Simulation summary

We ran r²SCAN on Co1 La1 N1 Sn1 (P4/nmm) and found that its theoretical energy band gap is 0.00 eV.

When Bi4 S1 Sc5 (I4/mmm) is calculated with BEEF-vdW, the theoretical energy band gap is 0.00 eV.

When BAl3Sb2As2 (Cmm2) is calculated with HSE06, the theoretical energy band gap is 0.46 eV.

When ordered CrS₁.₅Se₀.₅ (P3m1) (+1% (0001) biaxial strain) is calculated with rev-vdW-DF2 (remark: doubtful: the gap is so narrow that the bands may be crossed or inverted), the theoretical energy band gap is 0.09 eV.